CrLuO3 (R-3) | r2SCAN+U | ΔH_f: -3.08 eV per atom
NiPd2Zr3 (Cmcm) | r²SCAN | ρ_calc: 8.28 g/cm³ | energy relative to the most stable decomposition products: 9 meV per atom | cohesion energy: 5.58 eV per atom | DOS at the Fermi level: 0.55 per eV per atom